Computed values

We ran RPBE//rev-vdW-DF2 on the formation of CH$_3$C(O)CC(CH$_3$)O* and H* from acac* on the Ir(111) slab (acac: acetylacetonate) (remark: not checked against measurements) and found that its energy change of the surface reaction, each species adsorbed on its own is -0.46 eV. When SiI$_3$N(CH$_3$)$_2$* → N(CH$_3$)$_2$* + SiI$_3$* on TiSi$_2$(021) (C49, Si-term., a < c < b) is calculated with optB88-vdW//rev-vdW-DF2 (remark: not checked against measurements; the surface itself rearranges; an adsorbate has partly split), the energy change of the surface reaction, each species adsorbed on its own is -1.10 eV.